1. reaction Rh(C2H4)2(acac)* → Rh(CH3C(O)CHC(CH2)O)(C2H4)2* + H* on Rh(111) precovered with 10.2 Si per nm², 1.57 nm² cell, acac: acetylacetonate: harmonic transition-state theory on rev-vdW-DF2 (remark: this method missed its lab check on clean surfaces' barriers; the surface itself rearranges; may be too fast, as any rise to the separated fragments isn't counted) log10 of the reaction probability per gas-surface collision at 300 °C 0.0
2. HCHO* → HCO* + H* on Ir(111) with 2.5 Me-amd per nm², 1.61 nm² cell, Me-amd: N,N'-dimethylacetamidinate: harmonic transition-state theory on optB88-vdW//rev-vdW-DF2 (remark: the same calculation in rev-vdW-DF2 missed its lab check on clean surfaces' barriers; any barrier to entering the layer is left out) log10 of the reactive sticking probability at 300 °C, assuming no blocking by the layer 0.0